Crystal & Space group & System & Theory & Average DOS within approximately ±0.2 eV of the Fermi level [states/eV per atom] & E_strain [meV/atom] & Average in-plane normal stress (+ tensile, − compressive) [GPa] \\
\hline
HfZrN2 & P-6m2, #187 & +2.25% biaxial strain in the (10-10) plane & vdW-DF-C09 & 0.287 & 20.50 & 11.83 \\